Task: estimate the PBE result for LaGe$_2$TaO$_8$ in #119.
Answer: Hill shear modulus 61.77 GPa, VRH-averaged elastic modulus E 164.3 GPa, C$_{11}$ 285.4 GPa, C$_{12}$ 49.77 GPa, C$_{13}$ 108.5 GPa and C$_{33}$ 387.2 GPa

Q: What does TPSS give for Cu on the Zn site (CuZn) (site 1 of 4) in MgZn$_2$O$_3$ in #156 (1 out of 12)?
A: The net spin magnetization integrated over the cell is 1 Bohr magnetons and the maximum spin magnetic moment on a single atom is 0.595 Bohr magnetons.

Task: estimate the r2SCAN+rVV10 result for a neutral native Cs interstitial (Cs$_{\mathrm{i}}$) in Cs$_2$AgYBr$_6$ in #225 (supercell of 30 atoms).
Answer: net spin magnetization integrated over the cell 1 Bohr magnetons and maximum spin magnetic moment on a single atom 0.141 Bohr magnetons

Task: estimate the PBE result for Sn on the In site (SnIn) in InGaAsBi in #25 (25% Sn-doped).
Answer: near-Fermi-level density of states (DOS, window half-width ≈ 0.4 eV) 0.189 states/eV per atom